adsorbate-free Cu(111) against non-crystalline Si3N4 with 4.3 NH2 and 4.3 NH per square nanometre, initial uptake of tetrakis(tert-butoxo)hafnium after the inhibitor 3-hexyne (100 Pa; a layer with a one-molecule gap in each cell wherever it stays), precursor pressure at the surface 10 Pa / transition-state theory on rev-vdW-DF2//r2SCAN+rVV10 (no better than guessing on published processes) (remark: this method missed its lab check on sticking probabilities; first steps on ideal surfaces, not a film's selectivity; one patch of a glass that a learned potential made; the limits are for a further step that takes 1 s or no time; the slab has a lower form; this approach missed its lab check on selectivity; uptake on Cu(111) is rough) / lower limit of log10 of the uptake rate on Cu(111) over that on Si3N4 (350 °C) -4.1 / upper limit of log10 of the uptake rate on Cu(111) over that on Si3N4 (350 °C) 0.2